Calculated properties

formula & case & functional & remark & reaction energy with each species adsorbed separately [eV] \\
\hline
the reaction AlH(dmap)* → AlH* + dmap* on Al-terminated Ni2Al3(10-11) & dmap: 1-dimethylamino-2-propoxide & r2SCAN+rVV10//rev-vdW-DF2 & this method puts whole depositions too far uphill & -0.08 \\